Computed values

With ωB97M-V//r2SCAN+rVV10, we obtain for the reaction O-Co(iPr-amd)* + H2O + H2O → O-Co(OH)* + HiPr-amd + H2O (co-reactant's ligand exchange; following O-H* + Co(iPr-amd)2 → O-Co(iPr-amd)* + HiPr-amd; the grafted Co is bonded to one O and one OH of the surface; iPr-amd = N,N'-diisopropylacetamidinato) on α-cristobalite SiO2(101) with 4.9 single silanols per nm² (1.63 nm² cell) (remark: not checked against measurements; the reference surface isn't in its lowest form; the reference surface relaxed to a lower form) a co-adsorption energy of both molecules before reaction (negative if bound) of -1.32 eV, a reaction energy (from the separated reactants to the separated products) of 1.08 eV, a reaction energy (from the separated reactants to the adsorbed products, before desorption) of -1.36 eV and a desorption energy of both gaseous products of 2.44 eV.